DFT results

Task: estimate the LAK on r²SCAN geometries result for an In atom (bonded to 5 O; to 6 O without the defect; 2.66 Å from the defect) at an O vacancy (charge +2; the missing O was bonded to 2 In and 2 Zn; nearest metals In at 2.4 Å, Zn at 2.4 Å, Zn at 2.5 Å, In at 2.7 Å and Ga at 3.4 Å) in low-density amorphous structure of InGaZnO4 at 5.24 grams per cubic centimetre (remark: such values missed their lab check, which had only other elements; a learned potential made the glass).
Answer: quadrupole coupling constant C_Q of ¹¹⁵In 285 MHz